{"formula": "ZrCl4 on GaN(10-10) with every surface Ga bonded to one F and every surface N bonded to one H", "case": "associative (non-dissociative) adsorption at 1.01 nm⁻²", "xc": "r²SCAN+rVV10", "remark": "at best metastable, as a reacted form is lower in r2SCAN+rVV10", "shortest bond from adsorbate Zr to surface F [angstrom]": 2.29, "shortest H-bond distance r(H···Cl), surface N-H donor [angstrom]": 2.42, "maximum adsorption-induced Zr–Cl bond length change [angstrom]": 0.135}